| crystal | symmetry | case | theory | remark | result |
|---|---|---|---|---|---|
| polar orthorhombic HfO₂ | Pca2₁ | titanium–hydrogen defect pair (Ti_Hf–Hᵢ), charge 0, spin 1/2, about C1 symmetry, nucleus: Hf with 7 O at 2.04 to 2.23 Å, 3.32 Å from the atom with the most spin | r²SCAN on HSE06 geometries | the electron may be partly the host's own | spin-up minus spin-down electron count in the atom's Voronoi cell 0.004 electrons |
| 4H-SiC | P63mc | O on C's site next to Ti on Si's site, 4H polytype, charge +1, spin 1/2, on the hexagonal site of C and the quasi-cubic site of Si, about Cs symmetry, nucleus: Si with 4 C at 1.83 to 1.91 Å, 3.11 Å from the atom with the most spin, mean of 2 alike | DFT-HSE06 | - | spin-up minus spin-down electron count in the atom's Voronoi cell 0.007 electrons; site-projected net spin of s character (PAW sphere) 0.003 electrons; atomic p spin population ρ_p (PAW sphere) 0.003 electrons |
| Si | - | gallium–chromium defect pair (Ga_Si–Crᵢ), charge 0, spin 5/2, about C3v symmetry, nucleus: Si with 4 Si at 2.36 Å, 4.53 Å from the atom with the most spin, mean of 3 alike | DD-PBE0 on HSE06 geometries | - | spin-up minus spin-down electron count in the atom's Voronoi cell 0.010 electrons |